| compound | space group | case | functional | result |
|---|---|---|---|---|
| Nb2CrMnP2 | Pmn21 | (100) surface, 3.5 Å film | GGA-PBEsol | density of states within about 0.2 eV of the Fermi level 0.846 states/eV per atom; spin polarisation near the Fermi level 3.31 %; largest spin moment on one atom 0.873 μB |
| Au2 Ni1 Pd1 | P4/mmm | - | RPBE | density of states within about 0.2 eV of the Fermi level 1.173 states/eV per atom; mean Fermi velocity 2.752 10⁵ m/s; spin polarisation near the Fermi level -63.17 %; largest spin moment on one atom 0.485 μB |
| (110)-oriented Co1 Rh1 surface | P4/mmm | 3.8 Å thick film | DFT-LDA | density of states within about 0.2 eV of the Fermi level 1.954 states/eV per atom; spin polarisation near the Fermi level -29.35 %; largest spin moment on one atom 1.829 μB |
| (110)-oriented Mo3 W1 surface | P4/mmm | 9.0 Å thick film | GGA-PBE | density of states within about 0.2 eV of the Fermi level 0.910 states/eV per atom |